* LiCu3SeS [No. 4]: r²SCAN calculated density 4.62 g/cm³, ΔE vs. competing phases 79 meV atom⁻¹, E_coh 3.56 eV per atom
* Rh8Hg3Zn3Sn2 [Pm-3m]: r²SCAN calculated density 12.48 g/cm³, E_coh 3.74 eV per atom, electronic density of states at the Fermi level N(EF) 0.40 per eV per atom
* alpha-CdSO4 [Pmn21]: r²SCAN calculated density 4.71 g/cm³, ΔE vs. competing phases -92 meV atom⁻¹, E_coh 4.10 eV per atom [expt.: density 4.69 g/cm³ (rhombic)]
* Y3Ru2Ge3 [No. 63]: r²SCAN calculated density 7.10 g/cm³, ΔE vs. competing phases 5 meV atom⁻¹, E_coh 5.42 eV per atom, electronic density of states at the Fermi level N(EF) 0.38 per eV per atom